Computed values

Crystal, Symmetry, System, Theory, Remark, Result
inverse spinel TiMg2O4, Imma, -, DFT (r2SCAN), -, volume per atom 10.7 Å³/atom
Tl2AgCoF6, Fm-3m, -, DFT (r2SCAN), -, calculated density 7.56 g cm⁻³; E_hull (compound itself excluded from the hull) -24 meV per atom; cohesive energy 3.65 eV/atom
Co3RuS8, R-3, -, DFT (r2SCAN), -, volume per atom 14.3 Å³/atom
Hf2BiKO6, R3, -, hybrid DFT (HSE06), -, theoretical band gap 4.74 eV
Al6YbGd, I4mm, -, DFT (r2SCAN), -, net spin moment 0.00 μ_B/atom
Ce4Ni15Al5, P2/m, -, DFT (r2SCAN), -, ΔEf -0.47 eV/atom
Mg2TeS, Pbam, -, DFT (PBE), -, ΔEf -1.12 eV/atom
Ba2Na10O7, Cm, -, DFT (r2SCAN), -, calculated density 3.27 g cm⁻³; E_hull (compound itself excluded from the hull) 48 meV per atom; cohesive energy 3.43 eV/atom
YBr3, P63/mmc, -, r²SCAN+D4, -, volume per atom 72.3 Å³/atom
In2RhLa, Cmcm, -, DFT (r2SCAN), -, calculated density 8.42 g cm⁻³; E_hull (compound itself excluded from the hull) -63 meV per atom; cohesive energy 4.31 eV/atom; density of states at the Fermi level 0.40 per eV per atom
EuCsF3, Pnma, -, DFT (r2SCAN), the magnetic order is undecided, largest site-resolved magnetic moment 6.73 Bohr magnetons; volume magnetization μ0M 0.76 T; magnitude of the spin polarization at the Fermi level 97 %; FM stabilisation energy against the most favourable competing order 1 meV per magnetic atom
VSi2, Fddd, -, DFT (r2SCAN), -, net spin moment 0.00 μ_B/atom
Li2FeVO4, Imm2, -, hybrid DFT (HSE06), -, volume per atom 8.8 Å³/atom
LaCuAcO4, I4mm, "double counting: following, kelvin: 600", PBEsol+DMFT at 600 K, -, relative spectral weight of the magnetic ions at the poorer edge of that gap 61 %
MnCr2O7, C2, -, r²SCAN+U, -, largest site-resolved magnetic moment 4.05 Bohr magnetons; volume magnetization μ0M 0.41 T; FM stabilisation energy against the most favourable competing order 0.0 meV per magnetic atom
SrGeOTeSe, P212121, -, HSE06+D3, -, theoretical band gap 2.77 eV